DFT results

1. Fe2Pt3Mn3 (space group #115): DFT-PBE (remark: not the ground state) net magnetic moment μ 2.17 μB/atom
2. Co3Ge2S2 (space group #166), uniaxial strain ε = -2.4% along [0001]: DFT-PBEsol net magnetic moment μ 0.09 μB/atom
3. TiIrO3 (space group #146): LAK net magnetic moment μ 0.00 μB/atom
4. FeNiB2 (space group Amm2), -0.5% biaxial strain in the (001) plane: DFT-PBEsol net magnetic moment μ 0.23 μB/atom
5. CoZnO2 (space group #156), (0001) plane strained biaxially by +0.75%: LDA+U (remark: not the ground state) net magnetic moment μ 0.75 μB/atom
6. Na2V2O3S3 (space group R3), on the lattice of Na2Ta2O3S3: DFT-HSE06 (remark: doubtful) net magnetic moment μ 0.14 μB/atom
7. FeCoB2 (space group #11), uniaxial strain ε = +1% along [100]: DFT-PBE net magnetic moment μ 0.26 μB/atom
8. Fe3Co4PtPd4 (space group Pmm2): DFT-r2SCAN net magnetic moment μ 1.53 μB/atom